Computed values

r2SCAN+rVV10 on r2SCAN geometries predicts that the recoil ejection of SiF3 from the surface of initially clean asymmetric-dimer Si(100)-p(2×2) with F added to a coverage of 16.9 × 10¹⁴ atoms/cm² (T = 0 K, supercell area 1.18 nm², outward normal recoil of the whole SiF₃ species, with its Si atom 0.67 Å deeper than the topmost atom and 1 Si–Si bond to the surface) (remark: the same calculation in r2SCAN missed its lab check on differences between elements' cohesive energies) has an unrelaxed removal energy of neutral SiF₃ (all atoms fixed) of 3.26 eV.
r2SCAN predicts that the recoil ejection of GeH from the surface of Si0.5Ge0.5(100), with OH on each dimer's Si and H on its Ge, on alternate sides of the row (kick along the outward normal to the group GeH as a whole, which has 1 Ge-Ge and 2 Ge-Si bonds to the surface and whose Ge lies 2.12 Å below the highest atom, 1.22 nm² cell at 0 K) (remark: not checked against measurements) has an unrelaxed removal energy of neutral GeH (all atoms fixed) of 6.07 eV.
HSE06 on r2SCAN geometries gives the recoil ejection of H from the surface of β-Si3N4(0001) with 6.0 F and 6.0 NH per nm² (momentum imparted along the outward normal to H lying 0.45 Å below the uppermost atom and held to the surface by 1 H-N bond, 1.50 nm² surface cell at 0 K) (remark: not checked against measurements) an energy to remove a neutral H atom to infinity without relaxation of 5.13 eV.
r2SCAN gives the recoil ejection of H from the surface of initially clean Ru(0001) surface with H at a coverage of 1.3 × 10¹⁴ cm⁻² (H recoil perpendicular to and away from the surface, outermost site, 3 H–Ru surface bonds, cell area 0.76 nm², 0 K) (remark: this method missed its lab check on differences between elements' cohesive energies) an energy to remove a neutral H atom to infinity without relaxation of 2.99 eV.
r2SCAN+rVV10 on r2SCAN geometries gives the recoil ejection of F from the surface of initially clean Cu(111) surface with F at a coverage of 4.6 × 10¹⁴ cm⁻² (F recoil perpendicular to and away from the surface, outermost site, 3 F–Cu surface bonds, cell area 0.66 nm², 0 K) (remark: the same calculation in r2SCAN missed its lab check on differences between elements' cohesive energies) an energy to remove a neutral F atom to infinity without relaxation of 4.12 eV.
RPBE on r2SCAN geometries predicts that the recoil ejection of Cl from the surface of initially bare TiN(100), then modified (added Cl: 8.4 per nm²) (kick along the outward normal to the Cl atom, which has 1 Cl-Ti bond to the surface and is outermost, 0.71 nm² cell at 0 K) (remark: not checked against measurements) has an energy to remove a neutral Cl atom to infinity without relaxation of 2.96 eV.
HSE06 on r2SCAN geometries predicts that the recoil ejection of N from the surface of bare AlN(10-10) (kick 50° from the outward normal at a random open azimuth to the N atom, which has 3 N-Al bonds to the surface and is outermost, 0.93 nm² cell at 0 K) (remark: not checked against measurements) has an energy to remove a neutral N atom to infinity without relaxation of 8.84 eV.
r2SCAN predicts that the recoil ejection of Si from the surface of bare α-quartz SiO2(0001), closed by siloxane bridges (kick along the outward normal to the Si atom, which has 4 Si-O bonds to the surface and lies 0.63 Å below the highest atom, 1.44 nm² cell at 0 K) (remark: not checked against measurements) has an energy to remove a neutral Si atom to infinity without relaxation of 20.80 eV.